DFT results

At the r²SCAN level, Ag3GeF9 (space group C2/c) shows an average Bader charge of Ag of 1.15 e, an average Bader charge of Ge of 2.79 e and an average Bader charge of F of -0.69 e.
According to r2SCAN+rVV10, PaOBr (space group C2/m) has an average Bader charge of Pa of 2.06 e, an average Bader charge of O of -1.40 e and an average Bader charge of Br of -0.67 e.
At the r2SCAN+rVV10 level, SrHgBr4 (space group I41/a) shows an average Bader charge of Sr of 1.61 e, an average Bader charge of Hg of 0.77 e and an average Bader charge of Br of -0.59 e.
According to r2SCAN+rVV10, C12H18Cl4N2OZn (space group P-1) has an average Bader charge of N of -1.17 e, an average Bader charge of H of 0.27 e, an average Bader charge of Zn of 1.16 e, an average Bader charge of C of 0.02 e, an average Bader charge of O of -1.23 e and an average Bader charge of Cl of -0.69 e.